amorphous InGaZnO4 of low density (4.75 g/cm³), In atom (neighbours O at 2.16, 2.19, 2.19 and 2.29 Å; H at 1.72 Å; nearest metal Ga at 2.93 Å; 1.72 Å from the defect) at an O vacancy holding one H (charge -1; as H on metal; the missing O was bonded to 3 In; nearest metals In at 1.6 Å, In at 1.9 Å, In at 2.1 Å, Zn at 3.0 Å and Zn at 3.3 Å) by DFT (r2SCAN) (remark: such values missed their lab check, which had only other elements; a learned potential made the glass; it may ionize in a larger cell; metals trap two of the electrons, and in HSE06 such forms are almost never as stable as charge +1; the sign means little, as η is near 1) => ¹¹⁵In C_Q -418 MHz, EFG tensor asymmetry 0.95